First-principles data

When La3Fe2Si4 [C2/m, no. 12] is calculated with r²SCAN, the occupation n_5d per La atom is 2.3, the mean energy of the filled lanthanum 5d states measured from the Fermi level is -2.38 eV, the occupation n_4f per La atom is 0.2, the mean energy of the filled lanthanum 4f states measured from the Fermi level is -1.71 eV, the occupation n_3d per Fe atom is 6.7 and the mean energy of the filled iron 3d states measured from the Fermi level is -2.47 eV.